Calculated properties

- copper titanium arsenide Cu2TiAs2 (space group P-3m1, trigonal): r2SCAN+D3(BJ)+SOC volume 15.6 Å3/atom
- Pb4SiGe3 (space group P3m1, trigonal), -2.25% biaxial strain parallel to (10-10): hybrid DFT (HSE06) volume 30.2 Å3/atom
- HfTiGe2O8 (space group Pmmm): PET-MAD-S 1.6 (machine-learned potential) volume 10.4 Å3/atom
- thallium astatide (space group Fm-3m, cubic): SOGGA volume 41.7 Å3/atom
- YScIn2N4 (space group R-3m), at 15 GPa: DFT-PBEsol volume 11.7 Å3/atom
- AlGa2N2As (space group P3m1, trigonal), under 2 GPa: SG4 volume 14.0 Å3/atom
- magnesium zirconate (space group R-3, rhombohedral): DFT-PBEsol volume 11.5 Å3/atom
- CaPd2Al (space group Pmmn): PET-OMat-S (machine-learned potential) volume 20.5 Å3/atom
- AlB2Sb3 (space group P3m1, trigonal): rMS-RPBEl volume 22.0 Å3/atom
- calcium mercury fluoride Ca3HgF8 (space group Pm-3m, cubic): DFT (r2SCAN) volume 13.7 Å3/atom
- silver zinc indium selenide AgZn2InSe4 (space group I-42m, tetragonal): DFT-PBEsol volume 24.7 Å3/atom
- Sn3S2Se4 (space group P3m1, trigonal), uniaxial strain ∥ [0001]: +1%: rVV10 volume 26.1 Å3/atom